{"formula": "bare (111)-oriented aluminum surface", "case": "ordered monolayer of the phosphonic acid C18H39O3P (R-PO(OH)2 → RPO3* + H2, R = octadecyl), coverage 4.15 molecules nm⁻², 2 per surface cell", "xc": "r2SCAN+rVV10 on rev-vdW-DF2 geometries", "remark": "not checked against measurements; a thicker slab binds a little more weakly", "ΔE_rxn per molecule (vs uncoated surface + gas, negative if favourable) [eV]": -4.80}
{"formula": "bare wurtzite ZnO(101̄0)", "case": "ordered monolayer of the sulfonic acid C10H5F17O3S (R-SO3H → RSO3* + H*, R = 1H,1H,2H,2H-perfluorodecyl, H* on a surface anion), coverage 2.39 molecules nm⁻², 2 per surface cell", "xc": "BEEF-vdW on rev-vdW-DF2 geometries", "remark": "not checked against measurements", "ΔE_rxn per molecule (vs uncoated surface + gas, negative if favourable) [eV]": -3.30}
{"formula": "bare (110)-oriented tantalum surface", "case": "ordered monolayer of the thiol C12H23F3S (R-SH → RS* + ½ H2, R = 12,12,12-trifluorododecyl), coverage 3.72 molecules nm⁻², 2 per surface cell", "xc": "rev-vdW-DF2", "remark": "not checked against measurements", "ΔE_rxn per molecule (vs uncoated surface + gas, negative if favourable) [eV]": -3.82, "reaction energy per unit area relative to the uncoated surface and gas-phase molecules (negative = favorable) [eV/nm²]": -14.2, "bare-surface work function Φ_0 [eV]": 5.06}